Simulation summary

Calculations on Na on the Sr site (5-fold site) in Sr2HgP2 (Cmc21, #36) (5% Na substitution) with DFT-HSE06 yield a computed widest band gap in the vicinity of the Fermi level of 1.034 eV and a computed occupied-unoccupied gap of 0.000 eV.
With DFT-r2SCAN, we obtain for a neutral vacant Ni site in Pt4NiAu (P4/mmm, #123) (24-atom supercell) a density of states within about 0.4 eV of the Fermi energy of 0.953 states/eV per atom, a spin polarisation near the Fermi level of -11.45 %, a net spin magnetization integrated over the cell of 6.198 μB and a largest local spin magnetic moment μ_spin of 1.089 μB.